Crystal  Space group  Case  Functional  Remark  Result
KCaBrI2  P21/m  (100) surface, 17.5 Å film  HISS+SOC  -  computed band gap 5.24 eV
PuRu  Pm$\bar{3}$m, No. 221  (1 1 0) surface plane, 7.0 Å film  PBEsol  doubtful  mean distance to the nearest neighbour 2.744 Å; distance between the film's outermost nuclei 4.932 Å; shortest distance between two atoms 2.590 Å
IrPd3Al4  R3  Pt substituting for Ir, 1 in 4  optB88-vdW  -  density of states within about 0.4 eV of the Fermi level 0.359 states/eV per atom
RbTiSe$_2$  C2/c, No. 15  (0 0 1) surface plane, 8.3 Å film  HSE06  -  computed band gap 1.42 eV